Simulation summary

Q: What does HSE give for a fluorine–fluorine defect pair (F_O–F_O) in bixbyite Y2O3 (charge +1, spin 1/2, about C1 symmetry, nucleus: Y with 5 O at 2.21 to 2.35 Å and 1 F at 2.49 Å, 4.07 Å from the atom with the most spin, mean of 2 alike) (remark: hardly checked against measurements for such a metal; this charge is never the stable one; the orbital term is left out, and may be large; the isotropic part lacks core polarization)?
A: The isotropic ⁸⁹Y hyperfine coupling a is -30.5 MHz and the axial ⁸⁹Y hyperfine coupling b (A∥ = a + 2b) is -3.23 MHz.

Q: What does HSE give for a sulfur–yttrium defect pair (S_O–Y_Hf) in monoclinic HfO2 (charge 0, spin 1/2, on the O site with 3 Hf at a mean 2.08 Å, about C1 symmetry, nucleus: Y with 6 O at 2.16 to 2.32 Å and 1 S at 2.90 Å, part of the defect, 2.9 Å from the atom with the most spin) (remark: this charge is never the stable one; the isotropic part lacks core polarization)?
A: The isotropic ⁸⁹Y hyperfine coupling a is -4.62 MHz and the axial ⁸⁹Y hyperfine coupling b (A∥ = a + 2b) is -1.64 MHz.